First-principles data

With spin-polarised G0W0 from HSE06, we obtain for CaCuO2 (P4/mmm) an energy of the lowest unoccupied d state relative to the CBM (G0W0 on HSE06) of 0.25 eV.
Calculations on Th3AuAsSe (Imm2, orthorhombic) with r2SCAN+rVV10 yield a ρ_calc of 10.65 g/cm3, an energy above the convex hull of competing phases of 14 meV/atom, a cohesive energy of the solid of 6.11 eV per atom and a total DOS at the Fermi energy of 0.45 per eV per atom.
With DFT-r2SCAN, we obtain for the (010) surface of Rb3Na2SiP3 (Ibam) a surface energy per unit area of 0.15 J/m².
With r2SCAN+rVV10, we obtain for Ge2S5 (P-421c, tetragonal) (spin-unpolarized) a ρ_calc of 2.88 g/cm3 and a cohesive energy of the solid of 3.64 eV per atom.